First-principles data

When a neutral vacancy on the Ga sublattice (site 5 of 5) in Ga5AlN4As2 [#8] (36 atoms per supercell, pure elements as reference) is calculated with HSE06 (remark: doubtful: it includes the strain energy of another functional's geometry), the E_f is 3.62 eV.

We ran PET-OMAD-S (machine-learned potential) on a neutral vacancy on the Pd sublattice in PdF5 [#15] (36-atom supercell, Pd-rich conditions) (remark: doubtful: it includes the strain energy of another functional's geometry) and found that its E_f is 6.05 eV.

We ran LDA on a neutral vacancy on the Cs sublattice in Cs2TlCl5 [#107] (32 atoms per supercell, pure elements as reference) (remark: doubtful: it includes the strain energy of another functional's geometry) and found that its E_f is 5.72 eV.

When a neutral vacancy on the Au sublattice (site 4 of 5) in Au12Ag3Cu [#123] (32 atoms per supercell, pure elements as reference) is calculated with r2SCAN, the E_f is 0.63 eV.

When neutral Sb on the Ca site (3-fold site) in Ca5SbP2 [#140] (32 atoms per supercell, pure elements as reference) is calculated with LDA (remark: doubtful: it includes the strain energy of another functional's geometry), the E_f is 1.74 eV.

We ran optB88-vdW on a neutral native K interstitial in KNiIrCl6 [#149] (27 atoms per supercell, pure elements as reference) (remark: doubtful: it includes the strain energy of another functional's geometry) and found that its E_f is -2.00 eV.

We ran PBEsol on a neutral native La interstitial in LaCoPoO6 [#149] (27 atoms per supercell, pure elements as reference) and found that its E_f is -3.17 eV.

When neutral Cd on the Zn site (site 1 of 5) in Cd2Zn5S6Se [#160] (42 atoms per supercell, pure elements as reference) is calculated with LDA (remark: doubtful: it includes the strain energy of another functional's geometry), the E_f is 0.12 eV.

We ran SevenNet-0+D3(BJ) (machine-learned potential) on neutral Sb on the In site (site 1 of 3) in In3Al3P5Sb [#8] (36 atoms per supercell, pure elements as reference) and found that its E_f is 0.82 eV.

When a neutral vacancy on the P sublattice (3-fold site) in Al3BN2P2 [#156] (32 atoms per supercell, pure elements as reference) is calculated with PET-OMAD-S (machine-learned potential), the E_f is 4.47 eV.

We ran HSE06 on neutral Zn on the Te site (next to 4 Zn) in HgZn3STe3 [#156] (32 atoms per supercell, pure elements as reference) (remark: doubtful: it includes the strain energy of another functional's geometry) and found that its E_f is 3.80 eV.

When a neutral vacancy on the N sublattice (next to 2 Sc and 4 Zr) in Sc3Zr5N8 [#166] (32 atoms per supercell, pure elements as reference) is calculated with HSE06 (remark: doubtful: it includes the strain energy of another functional's geometry), the E_f is 3.56 eV.

We ran r2SCAN+SOC on a neutral Ca interstitial in CaPt3B [P-31m] (30-atom cell, from the pure elements) (remark: doubtful: it includes the strain energy of another functional's geometry) and found that its E_f is 4.14 eV.

We ran PET-OMat-S (machine-learned potential) on a neutral vacancy on the Pd sublattice in MgPd4Zn2Ga [#123] (32 atoms per supercell, pure elements as reference) and found that its E_f is 1.59 eV.

We ran r2SCAN on neutral Cu on the Zr site in ZrAuCu4 [#216] (24 atoms per supercell, pure elements as reference) and found that its E_f is 2.50 eV.

When a neutral vacancy on the Ga sublattice (site 1 of 2) in Ga3AlB4N8 [#8] (32 atoms per supercell, pure elements as reference) is calculated with rVV10, the E_f is 5.07 eV.

We ran r2SCAN on neutral Sn on the Ge site in GeSi3C3Sn [#6] (32 atoms per supercell, pure elements as reference) and found that its E_f is 2.02 eV.

When a neutral vacancy on the Ga sublattice (site 3 of 3) in Ga3AlN4 [#160] (32 atoms per supercell, pure elements as reference) is calculated with r2SCAN, the E_f is 7.23 eV.

We ran HSE06 on a neutral vacancy on the As sublattice (site 3 of 4) in In3Ga3P2As4 [#1] (24 atoms per supercell, pure elements as reference) (remark: doubtful: it includes the strain energy of another functional's geometry) and found that its E_f is 2.53 eV.

When a neutral Cs vacancy (site 4 of 4) in Cs4FeO3 [P-1] (32-atom cell, from the pure elements) is calculated with PBEsol, the E_f is 0.55 eV.

When a neutral vacancy on the Sc sublattice (site 2 of 2) in YSc7N8 [#225] (32 atoms per supercell, pure elements as reference) is calculated with r2SCAN, the E_f is 10.67 eV.

When a neutral vacancy on the Sn sublattice in Sr3Ru4Sn4 [#121] (33 atoms per supercell, pure elements as reference) is calculated with r2SCAN, the E_f is 3.02 eV.

We ran PET-OMat-S (machine-learned potential) on a neutral Ar interstitial in Y6P5As [#12] (36 atoms per supercell, pure elements as reference) and found that its E_f is 4.81 eV.

When a neutral vacancy on the Zr sublattice (site 3 of 8) in Zr7As4 [#2] (44-atom supercell, Zr-rich conditions) is calculated with PET-OMAD-S (machine-learned potential), the E_f is 2.69 eV.